Crystal & System & Method & Remark & Shortest bond from adsorbate O to surface Y [Å] & Largest change in O-O bond length on adsorption [Å] \\
\hline
O3-adsorbed hydroxylated bixbyite Y2O3 (111) surface, 3.1 bridging OH groups/nm² & coverage 0.52 × 10¹⁴ cm⁻², molecular state & r2SCAN+rVV10 & the gap nearly closes, so it's sensitive to the cell and method & 2.45 & 0.133 \\